First-principles data

1. rearranged fluorinated hex-La$_2$O$_3$(0001) carrying F and 6.7 adsorbed HF per nm², cell area 1.20 nm²: r2SCAN+rVV10 (remark: a rebuilt layer, which a real surface needn't reach; from a provisional projection) bond-averaged ICOHP before surface treatment for the retained back bonds to lanthanum of a raised surface oxygen atom binding 1 added H -4.11 eV, mean ICOHP after surface treatment for the intact oxygen–lanthanum back bonds of a lifted surface O attached to 1 added H -2.85 eV